Calculated properties

the reaction Ti(cyclo[CCHCHCHCH])* → Ti* + cyclo[CCHCHCHCH]* on Al-terminated Al3Ti(110) was studied in rev-vdW-DF2 (remark: this method missed its lab check), where its activation barrier relative to the adsorbed reactant equals 2.01 eV.
CH2CH* → CH2* + CH* on N/Ti-terminated TiN(100) was studied in rev-vdW-DF2 (remark: this method missed its lab check), where its activation barrier relative to the adsorbed reactant equals 2.22 eV.
the RuH(PF3)3_ads → RuH(PF3)2_ads + PF3_ads step on the Ru/Si-terminated surface of CsCl-type RuSi(110) was studied in r2SCAN+rVV10//rev-vdW-DF2 (remark: the same calculation in rev-vdW-DF2 missed its lab check), where its activation barrier relative to the adsorbed reactant equals 0.99 eV.
the loss of one O atom from adsorbed MoOCl3 to the Mo(321) surface, leaving MoCl3* and O* was studied in r2SCAN+rVV10//rev-vdW-DF2 (remark: the same calculation in rev-vdW-DF2 missed its lab check; it probably has a faster way to split; a reactant or product has no intact minimum; further bonds break past the saddle), where its activation barrier relative to the adsorbed reactant equals 0.54 eV and its transition-state energy referenced to the vapor-phase reactant equals -6.42 eV.
Within optB88-vdW//rev-vdW-DF2, H atom transfer from adsorbed CH3O to the Si-terminated NiSi2(111) surface, leaving HCHO* (remark: the same calculation in rev-vdW-DF2 missed its lab check; the barrier may be too low, as DFT didn't follow the whole path) is found to have an activation barrier relative to the adsorbed reactant of 1.82 eV.
Within optB88-vdW//rev-vdW-DF2, the breakup of surface-bound SiHI3 into surface-bound SiI3 and H fragments on (021)-oriented, Si-terminated C49 TiSi2 (crystal axes chosen so that a < c < b) (remark: the same calculation in rev-vdW-DF2 missed its lab check) is found to have an activation barrier relative to the adsorbed reactant of 0.10 eV and a transition-state energy referenced to the vapor-phase reactant of -0.63 eV.
Within r2SCAN+rVV10//rev-vdW-DF2, the reaction Ir(hfac)* → Ir* + hfac* on Ir(211) (hfac: hexafluoroacetylacetonate) (remark: the same calculation in rev-vdW-DF2 missed its lab check; the barrier may be too low, as DFT didn't follow the whole path) is found to have an activation barrier relative to the adsorbed reactant of 0.81 eV.
the surface reaction SiF3N(CH3)2(a) → N(CH3)2(a) + SiF3(a) over Ni-terminated Ni2Si(100) (δ phase, axes b < a < c) was studied in optB88-vdW//rev-vdW-DF2 (remark: the same calculation in rev-vdW-DF2 missed its lab check; DFT didn't follow the whole path), where its activation barrier relative to the adsorbed reactant equals 1.01 eV and its transition-state energy referenced to the vapor-phase reactant equals -0.17 eV.
the reaction CH3C(CH)CH2* → CH2C(CH)CH2* + H* on Al/Rh-terminated RhAl(110) was studied in r2SCAN+rVV10//rev-vdW-DF2 (remark: the same calculation in rev-vdW-DF2 missed its lab check), where its activation barrier relative to the adsorbed reactant equals 0.95 eV.
the reaction Rh(CH2CHCH2)(CO)2* → Rh(CH2CHCH)(CO)2* + H* on Rh(211) was studied in optB88-vdW//rev-vdW-DF2 (remark: the same calculation in rev-vdW-DF2 missed its lab check), where its activation barrier relative to the adsorbed reactant equals 0.41 eV and its transition-state energy referenced to the vapor-phase reactant equals -3.76 eV.
Within optB88-vdW//rev-vdW-DF2, *MoO2Cl → *MoOCl + *O on t-MoSi2(112) (tetragonal phase, Si-terminated) (remark: the same calculation in rev-vdW-DF2 missed its lab check; the surface itself rearranges; the saddle has no imaginary mode on a rigid slab) is found to have an activation barrier relative to the adsorbed reactant of 0.85 eV.
the reaction Ru(CH3NC(CH3)NCH2)(Me-amd)* → Ru(Me-amd)* + CH3NC(CH3)NCH2* on Ru(10-11) (Me-amd: N,N'-dimethylacetamidinate) was studied in RPBE//rev-vdW-DF2 (remark: the barrier may be too low, as DFT didn't follow the whole path), where its activation barrier relative to the adsorbed reactant equals 0.91 eV.
Cl atom transfer from adsorbed AlClF2 to the Al-terminated Al3Ta(110) surface, leaving AlF2* was studied in RPBE//rev-vdW-DF2, where its activation barrier relative to the adsorbed reactant equals 0.65 eV and its transition-state energy referenced to the vapor-phase reactant equals -1.10 eV.
CH2C(N)N(ads) → CH2CN(ads) + N(ads) on NiSi(111) with mixed Ni/Si termination was studied in RPBE//rev-vdW-DF2, where its activation barrier relative to the adsorbed reactant equals 1.30 eV.
the formation of SiHN(C(CH3)(NCH(CH3)2))(CH(CH3)2)* and H* from SiH2N(C(CH3)(NCH(CH3)2))(CH(CH3)2)* on the CoSi(100) surface terminated by Co and Si atoms was studied in optB88-vdW//rev-vdW-DF2 (remark: the same calculation in rev-vdW-DF2 missed its lab check), where its activation barrier relative to the adsorbed reactant equals 0.45 eV.
the reaction CO* → C* + O* on Al/Ni-terminated NiAl(110) precovered with 8.5 CO per nm² (A = 0.94 nm²) was studied in rev-vdW-DF2 (remark: this method missed its lab check on clean surfaces' barriers; the barrier may be too high, as the path starts above the reactants' lowest state; the saddle has no imaginary mode on a rigid slab; the surface itself rearranges; the saddle is mainly another motion than the bond's breaking), where its activation barrier relative to the adsorbed reactant equals 1.79 eV, its transition-state energy referenced to the vapor-phase reactant equals 1.44 eV and its coverage-induced shift of the transition-state energy from its clean-surface value, both relative to the gas phase equals 1.16 eV.
the reaction cyclo[CH(SiCl)CHCHCHCH]* → (Cp)* + SiCl* on Co/Si-terminated CoSi2(110) was studied in RPBE//rev-vdW-DF2, where its activation barrier relative to the adsorbed reactant equals 0.66 eV.
SiH3SiH(a) → SiH3(a) + SiH(a) at the Si-terminated WSi2(112) surface, tetragonal polymorph was studied in RPBE//rev-vdW-DF2, where its activation barrier relative to the adsorbed reactant equals 0.64 eV.
Cl atom transfer from adsorbed RuCl3 to the Al-terminated RuAl(100) surface, leaving RuCl2* was studied in r2SCAN+rVV10//rev-vdW-DF2 (remark: the same calculation in rev-vdW-DF2 missed its lab check; a bond is so stretched that an adsorbate may be little more than its pieces), where its activation barrier relative to the adsorbed reactant equals 0.05 eV.
Within r2SCAN+rVV10//rev-vdW-DF2, the loss of one F atom from adsorbed W(C2H5)F2 to the W(110) surface, leaving W(C2H5)F* and F* (remark: the same calculation in rev-vdW-DF2 missed its lab check) is found to have an activation barrier relative to the adsorbed reactant of 0.39 eV.
the reaction CH2CCH* → CH2* + CHC* on Si-terminated MnP-type RhSi(011) (axes b < a < c) was studied in rev-vdW-DF2 (remark: this method missed its lab check), where its activation barrier relative to the adsorbed reactant equals 1.57 eV.
the reaction Al(CH3)Cl* → AlCl* + CH3* on Cu(111) was studied in rev-vdW-DF2 (remark: this method missed its lab check), where its activation barrier relative to the adsorbed reactant equals 0.80 eV.
the bond scission of adsorbed SiHOCH3 that gives CH3O* and SiH* on the Si-terminated (10-12) surface of TaSi2 was studied in optB88-vdW//rev-vdW-DF2 (remark: the same calculation in rev-vdW-DF2 missed its lab check; the surface itself rearranges), where its activation barrier relative to the adsorbed reactant equals 0.21 eV.